DFT results

formula, system, theory, remark, result
"clean Si(001)-2×1, calculated in a cell of four dimers", "neutral S atom on Si's site, 1.18 nm² cell", r²SCAN+rVV10, this method missed its lab check; the dopant has lost some of that site's bonds, "segregation energy from layer 9 to layer 6, negative if favorable -0.26 eV"
H-terminated Si(001)-(2×1) under +3.0% biaxial strain, "neutral Te atom on Si's site, periodic surface cell, 2.51 nm²", HSE06-D3(BJ)//r²SCAN+rVV10, r2SCAN+rVV10 missed its lab check; its electronic state is in doubt, "segregation energy from layer 9 to layer 6, negative if favorable -0.03 eV; E_seg(L9→L1), that site's H going to ½ H2(g), negative if favourable -1.41 eV"
"H-covered Si(001)-2×1, strained by +1.5% in its plane", "neutral Pb atom on Si's site, 2.44 nm² cell", HSE06-D3(BJ)//r²SCAN+rVV10, r2SCAN+rVV10 missed its lab check, "segregation energy from layer 9 to layer 6, negative if favorable -0.01 eV"
Si(001)-(2×1):H at −3.0% in-plane strain, "neutral Al atom on Si's site, slab area 2.22 nm² per cell", RPBE//r²SCAN+rVV10, r2SCAN+rVV10 missed its lab check, "E_seg from layer 9 to layer 6, negative if favourable -0.01 eV; segregation energy from the ninth atomic layer to the top atomic layer, with that site's H gone to the gas as ½ H2 (negative if favourable) -0.09 eV"